Computed values

Q: What does PBE+D3(BJ) give for a sheet of BiSbS3 in Cm (2 layers)?
A: The CBM effective mass is 0.39 m₀.